Calculated properties

formula & symmetry & case & theory & remark & result \\
\hline
AuAl2 & Fm-3m & F trapped at a vacancy of Al, F next to 1 Al & r2SCAN meta-GGA & it has a very soft mode at the vacancy, so its vibrations are rough & F vibrational energy ħω (lowest of three modes, frozen host lattice) 5 meV; second-lowest of the three local vibrational mode energies of F (host atoms fixed) 35 meV; vibrational quantum hν of F in a rigid host (stiffest of three modes) 55 meV \\
AlMo$_3$ & Pm$\bar{3}$n & F trapped at a vacancy of Al, F in 5-fold Mo coordination & r2SCAN meta-GGA & - & F vibrational energy ħω (lowest of three modes, frozen host lattice) 35 meV; second-lowest of the three local vibrational mode energies of F (host atoms fixed) 37 meV; vibrational quantum hν of F in a rigid host (stiffest of three modes) 41 meV \\
TaN (tantalum nitride) & P$\bar{6}$2m & F trapped at a vacancy of Ta, lowest-energy Ta site, F coordinated by 3 Ta and 6 N & r2SCAN meta-GGA & - & F vibrational energy ħω (lowest of three modes, frozen host lattice) 50 meV; second-lowest of the three local vibrational mode energies of F (host atoms fixed) 61 meV; vibrational quantum hν of F in a rigid host (stiffest of three modes) 68 meV \\
TaSi$_2$ (tantalum disilicide) & P6$_2$22 & F trapped at a vacancy of Ta, F in 2-fold Si coordination & r2SCAN meta-GGA & - & F vibrational energy ħω (lowest of three modes, frozen host lattice) 21 meV; second-lowest of the three local vibrational mode energies of F (host atoms fixed) 31 meV; vibrational quantum hν of F in a rigid host (stiffest of three modes) 50 meV \\
HfN & Fm-3m & interstitial F, most stable site, F next to 4 Hf and 4 N & r2SCAN meta-GGA & - & F vibrational energy ħω (lowest of three modes, frozen host lattice) 71 meV; second-lowest of the three local vibrational mode energies of F (host atoms fixed) 71 meV; vibrational quantum hν of F in a rigid host (stiffest of three modes) 71 meV \\
TiAl$_3$ (titanium trialuminide) & I4/mmm & F hopping between interstitial positions, highest-energy TS for 3D migration, F coordination: 1 Al + 2 Ti & r2SCAN meta-GGA & - & lower vibrational energy ħω of F perpendicular to the migration path (host atoms fixed) 45 meV; vibrational quantum of F for the higher of two modes orthogonal to the reaction coordinate (rigid host) 62 meV \\
Al3Sc & Pm-3m & F trapped at a vacancy of Sc, F next to 3 Al & r2SCAN meta-GGA & - & F vibrational energy ħω (lowest of three modes, frozen host lattice) 27 meV; second-lowest of the three local vibrational mode energies of F (host atoms fixed) 37 meV; vibrational quantum hν of F in a rigid host (stiffest of three modes) 37 meV \\
NiSi (nickel monosilicide) & Pnma & F trapped at a vacancy of Si, F in 3-fold Ni coordination & r2SCAN meta-GGA & - & F vibrational energy ħω (lowest of three modes, frozen host lattice) 26 meV; second-lowest of the three local vibrational mode energies of F (host atoms fixed) 28 meV; vibrational quantum hν of F in a rigid host (stiffest of three modes) 37 meV \\
Al$_3$Ru$_2$ & I4/mmm & F hopping between interstitial positions, at the energy maximum along the (001) in-plane migration path, F 2-fold coordinated by Al & r2SCAN meta-GGA & - & lower vibrational energy ħω of F perpendicular to the migration path (host atoms fixed) 19 meV; vibrational quantum of F for the higher of two modes orthogonal to the reaction coordinate (rigid host) 85 meV \\
Mo (molybdenum) & Im$\bar{3}$m & F interstitial (F$_{i}$), energetically preferred site, F with 4 neighboring Mo & r2SCAN meta-GGA & - & F vibrational energy ħω (lowest of three modes, frozen host lattice) 43 meV; second-lowest of the three local vibrational mode energies of F (host atoms fixed) 67 meV; vibrational quantum hν of F in a rigid host (stiffest of three modes) 67 meV \\
W (tungsten) & Im$\bar{3}$m & F trapped at a vacancy, F in 5-fold W coordination & r2SCAN meta-GGA & - & F vibrational energy ħω (lowest of three modes, frozen host lattice) 19 meV; second-lowest of the three local vibrational mode energies of F (host atoms fixed) 19 meV; vibrational quantum hν of F in a rigid host (stiffest of three modes) 40 meV \\
Pd$_2$Si (palladium silicide) & P$\bar{6}$2m & F interstitial (F$_{i}$), energetically preferred site, F with 1 neighboring Si & r2SCAN meta-GGA & - & F vibrational energy ħω (lowest of three modes, frozen host lattice) 23 meV; second-lowest of the three local vibrational mode energies of F (host atoms fixed) 23 meV; vibrational quantum hν of F in a rigid host (stiffest of three modes) 59 meV \\
TiAl & P4/mmm & F trapped at a vacancy of Al, F next to 4 Ti & r2SCAN meta-GGA & run without spin, though r2SCAN would give the crystal moments & F vibrational energy ħω (lowest of three modes, frozen host lattice) 34 meV; second-lowest of the three local vibrational mode energies of F (host atoms fixed) 39 meV; vibrational quantum hν of F in a rigid host (stiffest of three modes) 39 meV \\
NbAl$_3$ (niobium trialuminide) & I4/mmm & F interstitial (F$_{i}$), most stable position, F coordination: 2 Al + 1 Nb & r2SCAN meta-GGA & - & F vibrational energy ħω (lowest of three modes, frozen host lattice) 23 meV; second-lowest of the three local vibrational mode energies of F (host atoms fixed) 53 meV; vibrational quantum hν of F in a rigid host (stiffest of three modes) 61 meV \\
AlOs & Pm$\bar{3}$m & F trapped at a vacancy of Al, 2-fold Al-coordinated F, one Os atom transferred from the Os to the Al sublattice & r2SCAN meta-GGA & - & F vibrational energy ħω (lowest of three modes, frozen host lattice) 9 meV; second-lowest of the three local vibrational mode energies of F (host atoms fixed) 26 meV; vibrational quantum hν of F in a rigid host (stiffest of three modes) 39 meV \\
CuAl$_2$ (copper dialuminide) & I4/mcm & F trapped at a vacancy of Cu, F in 2-fold Al coordination & r2SCAN meta-GGA & - & F vibrational energy ħω (lowest of three modes, frozen host lattice) 21 meV; second-lowest of the three local vibrational mode energies of F (host atoms fixed) 25 meV; vibrational quantum hν of F in a rigid host (stiffest of three modes) 69 meV \\
AlIr & Pm$\bar{3}$m & F interstitial (F$_{i}$), most stable position, F coordination: 2 Al + 2 Ir & r2SCAN meta-GGA & the real crystal is probably full of vacancies, unlike this ideal one & F vibrational energy ħω (lowest of three modes, frozen host lattice) 41 meV; second-lowest of the three local vibrational mode energies of F (host atoms fixed) 44 meV; vibrational quantum hν of F in a rigid host (stiffest of three modes) 62 meV \\